DFT results

Compound, Symmetry, Theory, Result
Y2Rh2In, P4/mbm, DFT (r2SCAN), density 7.86 g/cm³; energy above competing phases 43 meV/atom; cohesive energy 5.11 eV/atom; states at Fermi level 0.53 per eV per atom
monoclinic Sc₆Te₅S, "C2/m, #12", DFT (r2SCAN), density 5.34 g/cm³; energy above competing phases 25 meV/atom; cohesive energy 4.66 eV/atom